First-principles data

When the reaction Al(hfac)(CH3)2* → Al(hfac)(CH3)* + CH3* on Ru(0001) (hfac: hexafluoroacetylacetonate) is calculated with harmonic transition-state theory on r2SCAN+rVV10//rev-vdW-DF2 (remark: the same calculation in rev-vdW-DF2 missed its lab check on barriers), the log10 of the forward rate coefficient in s⁻¹ at 200 °C is 11.7, the log10 of the forward rate coefficient in s⁻¹ at 300 °C is 11.9, the log10 of the forward rate coefficient in s⁻¹ at 400 °C is 12.1, the log10 of the reverse rate constant in s⁻¹ at 300 °C, per site at unit coverages is 3.7 and the reactive sticking coefficient at 300 °C (log10) is 0.0.